Computed values

compound & symmetry & system & method & remark & result \\
\hline
intermetallic ScZr4Al & Cmmm & - & DFT-r2SCAN & - & DOS within ~0.2 eV of EF 1.268 states/eV per atom; VRH shear modulus G 31.47 GPa; E_VRH 84.21 GPa; Poisson's ratio from the Hill-averaged bulk and shear moduli 0.338; longitudinal sound speed in the polycrystalline material 4.836 km/s; aggregate shear-wave velocity VS 2.393 km/s \\
BaRuPb2O6 & R-3 & - & DFT-HSE06 & - & softest optical mode frequency at q = 0 (negative if unstable) -517.8 1/cm \\
copper scandium telluride (CuScTe2) & I-42d & - & DFT-HSE06 & - & computed direct band gap 2.064 eV \\
vanadium niobium tungsten carbide (VNbW2C2) & Pm & - & SevenNet-0 (machine-learned potential) & - & VRH shear modulus G 76.69 GPa; E_VRH 206.2 GPa; Poisson's ratio from the Hill-averaged bulk and shear moduli 0.344; longitudinal sound speed in the polycrystalline material 5.254 km/s; aggregate shear-wave velocity VS 2.560 km/s; elastic Debye temperature θD 367.4 K \\
intermetallic Mg5Ni & P4/mmm & - & PET-OMat-S (machine-learned potential) & - & elastic stiffness constant C44 36.78 GPa; Poisson's ratio from the Hill-averaged bulk and shear moduli 0.268; longitudinal sound speed in the polycrystalline material 5.381 km/s; aggregate shear-wave velocity VS 3.031 km/s; elastic Debye temperature θD 372.4 K \\
strontium mercury oxide (Sr2HgO3) & R-3m & - & mTASK & - & directionally averaged hole effective mass (harmonic mean) 1.612 m0 \\
AgBiSeF2 & Cmcm & - & DFT-r2SCAN & - & computed band gap 2.1 eV \\
MgHfIrZn & F-43m & - & optB88-vdW & - & computed band gap 0.0 eV \\
gallium aluminum antimonide (Ga2Al3Sb5) & C2 & - & DFT-r2SCAN & - & computed band gap 1.2 eV \\
Cu2ZnGeTe4 & I-4 & +1% biaxial strain in the (110) plane, other dimensions held & BEEF-vdW & - & strain energy per atom 1.693 meV/atom; ⟨σ∥⟩ (tension positive) 0.975 GPa \\
Ca8SnGeP2 & I4/mmm & at 2 GPa & MS-PBEl & - & DOS within ~0.4 eV of EF 0.357 states/eV per atom \\
Sr2Y & R-3m & on the lattice of Sr2Ca & DFT-HSE06 & - & computed band gap 0.0 eV \\
copper titanium telluride (Cu4TiTe4) & I-42m & +1.5% uniaxial strain parallel to [110] & DFT-PBEsol & - & softest optical mode frequency at q = 0 (negative if unstable) 61.77 1/cm \\
Sc3C2 & P-3m1 & - & DFT-PBEsol & - & formation energy per atom -0.5 eV per atom \\
magnesium mercury indium fluoride (MgHgIn2F10) & P-1 & - & DFT (LDA) & doubtful & directionally averaged hole effective mass (harmonic mean) 5.106 m0 \\
Ba2CrTeO6 & Fm-3m & - & DFT-HSE06 & - & DOS within ~0.2 eV of EF 0.033 states/eV per atom; spin polarization around the Fermi energy -41.19 %; VRH shear modulus G 95.82 GPa; E_VRH 236.9 GPa; largest single-site spin moment (m_max) 2.921 Bohr magnetons; Poisson's ratio from the Hill-averaged bulk and shear moduli 0.236 \\